{"formula": "(210) orthorhombic CuHg₂InS₄ surface", "sg": "Pmn2₁, No. 31", "case": "slab: large", "xc": "the study of adsorption in HSE06 (starting from r²SCAN's structures)", "remark": "at this coverage", "adsorption energy of H by HSE06 [eV]": 0.56}
{"formula": "(312̄) monoclinic HfTi₄N₄ surface", "sg": "C2/m, No. 12", "xc": "the study of adsorption in HSE06 (starting from r²SCAN's structures)", "adsorption energy of H by HSE06 [eV]": -0.69, "adsorption energy of OH by HSE06 [eV]": -1.526, "adsorption energy of H less that of OH by HSE06 [eV]": 0.84}
{"formula": "(0001) hexagonal InHf₃N₂ surface", "sg": "P6₃/mmc, No. 194", "xc": "the study of adsorption in HSE06 (starting from r²SCAN's structures)", "adsorption energy of H by HSE06 [eV]": -1.466}
{"formula": "Zr2GaC", "sg": "P63/mmc", "case": "(10-10) surface", "xc": "the study of adsorption in HSE06 (starting from r²SCAN's structures)", "adsorption energy of H by HSE06 [eV]": -0.841}
{"formula": "(011) orthorhombic BaCdO₂ surface", "sg": "Pnma, No. 62", "xc": "the study of adsorption in HSE06 (starting from r²SCAN's structures)", "adsorption energy of H by HSE06 [eV]": -0.48}
{"formula": "(101) monoclinic Ti₃MoB₄ surface", "sg": "Pm, No. 6", "xc": "the study of adsorption in HSE06 (starting from r²SCAN's structures)", "adsorption energy of H by HSE06 [eV]": -1.49}
{"formula": "(100) rock-salt hafnium(III) nitride surface", "xc": "the study of adsorption in HSE06 (starting from r²SCAN's structures)", "adsorption energy of H by HSE06 [eV]": -0.66, "adsorption energy of N by HSE06 [eV]": 0.11, "adsorption energy of H less that of N by HSE06 [eV]": -0.77}
{"formula": "PtAu2", "sg": "I4/mmm", "case": "(103) surface", "xc": "the study of adsorption in HSE06 (starting from r²SCAN's structures)", "adsorption energy of H by HSE06 [eV]": -0.581, "adsorption energy of CO by HSE06 [eV]": -1.72, "adsorption energy of H less that of CO by HSE06 [eV]": 1.14}
{"formula": "(100) monoclinic sodium monosilicide surface", "sg": "C2/c, No. 15", "xc": "the study of adsorption in HSE06 (starting from r²SCAN's structures)", "adsorption energy of H by HSE06 [eV]": 0.56}
{"formula": "Ti5N4", "sg": "I4/m", "case": "(001) surface", "xc": "the study of adsorption in HSE06 (starting from r²SCAN's structures)", "adsorption energy of H by HSE06 [eV]": -0.627}
{"formula": "HfW2N", "sg": "P4/nmm", "case": "(001) surface", "xc": "the study of adsorption in HSE06 (starting from r²SCAN's structures)", "adsorption energy of H by HSE06 [eV]": 0.409}
{"formula": "(100) tetragonal SrInAlTe₄ surface", "sg": "P4/nbm, No. 125", "xc": "the study of adsorption in HSE06 (starting from r²SCAN's structures)", "remark": "at this coverage", "adsorption energy of H by HSE06 [eV]": 1.28}
{"formula": "HfTiN2", "sg": "P4/mmm", "case": "(110) surface", "xc": "the study of adsorption in HSE06 (starting from r²SCAN's structures)", "adsorption energy of H by HSE06 [eV]": -0.39}
{"formula": "(101̄2) trigonal Sc₂HfN₃ surface", "sg": "P3̄m1, No. 164", "xc": "the study of adsorption in HSE06 (starting from r²SCAN's structures)", "adsorption energy of H by HSE06 [eV]": -0.33, "adsorption energy of N by HSE06 [eV]": 0.62, "adsorption energy of H less that of N by HSE06 [eV]": -0.95}
{"formula": "(100) zircon-type holmium(III) arsenate surface", "xc": "the study of adsorption in HSE06 (starting from r²SCAN's structures)", "adsorption energy of H by HSE06 [eV]": 0.75}
{"formula": "(210) orthorhombic ZrMoGe surface", "sg": "Pnma, No. 62", "xc": "the study of adsorption in HSE06 (starting from r²SCAN's structures)", "adsorption energy of H by HSE06 [eV]": -1.18, "adsorption energy of OH by HSE06 [eV]": -1.565, "adsorption energy of H less that of OH by HSE06 [eV]": 0.39}
{"formula": "(112̄1) hexagonal ZrOsGe surface", "sg": "P6̄2m, No. 189", "xc": "the study of adsorption in HSE06 (starting from r²SCAN's structures)", "adsorption energy of H by HSE06 [eV]": -1.42}
{"formula": "(102) tetragonal Ga₂SiS surface", "sg": "I4̄2d, No. 122", "case": "slab: large", "xc": "the study of adsorption in HSE06 (starting from r²SCAN's structures)", "adsorption energy of H by HSE06 [eV]": -0.20}
{"formula": "(112) CuAu-ordered Ga₂AsP surface", "xc": "the study of adsorption in HSE06 (starting from r²SCAN's structures)", "adsorption energy of H by HSE06 [eV]": 0.43}
{"formula": "(101̄2) trigonal Ti₂NbC₃ surface", "sg": "P3̄m1, No. 164", "xc": "the study of adsorption in HSE06 (starting from r²SCAN's structures)", "adsorption energy of H by HSE06 [eV]": -0.41}
{"formula": "(010) orthorhombic MoGa₂ surface", "sg": "Cmcm, No. 63", "xc": "the study of adsorption in HSE06 (starting from r²SCAN's structures)", "adsorption energy of H by HSE06 [eV]": -0.31, "adsorption energy of S by HSE06 [eV]": -1.17, "adsorption energy of H less that of S by HSE06 [eV]": 0.86}
{"formula": "(110) tetragonal HgBeTe₂ surface", "sg": "I4̄2d, No. 122", "case": "slab: large", "xc": "the study of adsorption in HSE06 (starting from r²SCAN's structures)", "remark": "at this coverage", "adsorption energy of H by HSE06 [eV]": 1.30}
{"formula": "(0001) zirconium tin carbide MAX phase surface", "sg": "P6₃/mmc, No. 194", "xc": "the study of adsorption in HSE06 (starting from r²SCAN's structures)", "adsorption energy of H by HSE06 [eV]": -1.59}
{"formula": "Pd13S2", "sg": "P-1", "case": "(001) surface", "xc": "the study of adsorption in HSE06 (starting from r²SCAN's structures)", "adsorption energy of H by HSE06 [eV]": -0.60, "adsorption energy of S by HSE06 [eV]": -1.279, "adsorption energy of H less that of S by HSE06 [eV]": 0.68}